DFT results

We ran HSE06 on a N_O-Cl_O pair in β-gallium oxide (charge +1, spin 1/2, on the O site with 3 Ga at a mean 1.91 Å and the O site with 3 Ga at a mean 1.87 Å, about C1 symmetry, nucleus: Ga with 4 O at 1.82 to 1.88 Å, 3.4 Å from the atom with the most spin) (remark: the isotropic part lacks core polarization) and found that its principal value of A(⁶⁹Ga) closest to zero is -6.15 MHz, its middle principal value of A(⁶⁹Ga) by magnitude is -7.27 MHz and its principal value of A(⁶⁹Ga) with the greatest magnitude is -7.35 MHz.

When a S_As-Ga_As pair in zinc-blende gallium arsenide (charge +1, spin 1, about Cs symmetry, nucleus: Ga with 1 Ga at 2.39 Å, 2 As at 2.47 Å and 1 S at 2.50 Å, 2.39 Å from the atom with the most spin) is calculated with HSE06 (remark: the ground state is unsure; the isotropic part lacks core polarization), the principal value of A(⁶⁹Ga) closest to zero is -77.1 MHz, the middle principal value of A(⁶⁹Ga) by magnitude is -82.6 MHz and the principal value of A(⁶⁹Ga) with the greatest magnitude is -84.4 MHz.

We ran HSE06 on a Mn_Ga-B_Ga pair in α-gallium nitride (charge -1, spin 5/2, about C1 symmetry, nucleus: Ga with 4 N at 1.91 to 1.96 Å, 3.25 Å from the atom with the most spin) (remark: the isotropic part lacks core polarization) and found that its principal value of A(⁶⁹Ga) closest to zero is 8.38 MHz, its middle principal value of A(⁶⁹Ga) by magnitude is 9.04 MHz and its principal value of A(⁶⁹Ga) with the greatest magnitude is 10.5 MHz.

We ran HSE06 on a Li_Zn-Li_Zn pair in monoclinic IGZO in P2/m, no. 10 (Ga and Zn ordered in rows, charge -1, spin 1/2, about Cs symmetry, nucleus: Ga with 4 O at 1.84 to 1.86 Å, 2.64 Å from the atom with the most spin) (remark: the isotropic part lacks core polarization) and found that its principal value of A(⁶⁹Ga) closest to zero is -36.7 MHz, its middle principal value of A(⁶⁹Ga) by magnitude is -37.3 MHz and its principal value of A(⁶⁹Ga) with the greatest magnitude is -37.8 MHz.